Computed values

In6NAs5 in Cm, monoclinic, neutral indium monovacancy (site 2 of 4), supercell size: 36 atoms, reference: pure elements / PET-OMAD-S+D3(BJ) (machine-learned potential) / formation energy 2.89 eV
tungsten vanadium tin sulfide W2VSnS8 in Imm2, orthorhombic, neutral sulfur monovacancy (site 4 of 4), supercell size: 24 atoms, reference: pure elements / r2SCAN+rVV10 / formation energy -0.34 eV
Ga8N7P in Cm, monoclinic, neutral gallium monovacancy (site 3 of 6), supercell size: 32 atoms, reference: pure elements / MACE-MPA-0 (machine-learned potential) / formation energy 2.79 eV
scandium hafnium palladium germanide Sc2HfPd3Ge3 in Amm2, orthorhombic, neutral germanium monovacancy (next to 2 Hf, 3 Pd and 4 Sc), supercell size: 36 atoms, reference: pure elements / HSE (remark: doubtful: it includes the strain energy of another functional's geometry) / formation energy 3.01 eV